At the r2SCAN level, Sn$_2$Si$_2$CGe$_3$ in Amm2 (external pressure of 6 GPa) (remark: without LO-TO splitting) shows a highest-frequency Γ mode without LO–TO splitting of 558 cm^-1. According to r2SCAN, Sc$_2$Au$_3$Cu in P4mm has a cell length a of 3.490 Å, a lattice parameter c of 8.628 Å, a density ρ of 11.76 g/cm3, a mean nearest-neighbour (NN) spacing of 2.784 Å and an average distance between Cu and its 10 nearest neighbours of 2.820 Å. According to r2SCAN, CsVCl6 in C2/m has a volume of 31.0 Å3/atom. According to HSE12s+SOC, Li$_2$GeSe$_3$ in Imm2 has a computed bandgap of 1.53 eV. According to PBEsol, RbGaBrCl$_2$ in P1 has a volume of 33.4 Å3/atom. At the PBEsol level, monoclinic LiMnO$_2$ in C2/m (remark: not the ground state) shows a magnetic moment per atom of 1.00 Bohr magnetons per atom. At the MACE-MPA-0 (machine-learned potential) level, BaMn$_2$Sb$_2$ in I4/mmm (uniaxial ε_[100] = +3%, ε$_⊥$ = 0) (remark: not the ground state; without LO-TO splitting) shows a highest-frequency Γ mode without LO–TO splitting of 163 cm^-1. According to HSE06, Zr4PdAg in I422 (remark: without LO-TO splitting) has a highest-frequency Γ mode without LO–TO splitting of 234 cm^-1. According to r2SCAN, Fr$_2$AgYBr$_2$Cl$_4$ in I4/mmm has a hole conductivity effective mass (directional harmonic mean) of 0.822 m₀. According to PET-MAD-S 1.6 (machine-learned potential), TlCdRhCl$_6$ in P312 (remark: without LO-TO splitting) has a highest-frequency Γ mode without LO–TO splitting of 307 cm^-1. At the LAK level, TiNb in Fd$\bar{3}$m shows a density of states within about 0.2 eV of the Fermi energy of 1.941 states/eV per atom and a mean carrier speed at the Fermi energy of 2.940 10⁵ m/s. At the MACE-MPA-0 (machine-learned potential) level, Li$_6$InSn in P$\bar{6}$m2 shows a VRH shear modulus G of 11.86 GPa, a Hill-averaged Young's modulus of 30.46 GPa, a single-crystal elastic constant C11 of 37.88 GPa, a single-crystal elastic constant C12 of 22.30 GPa, a single-crystal elastic constant C13 of 7.88 GPa and a single-crystal elastic constant C33 of 60.43 GPa.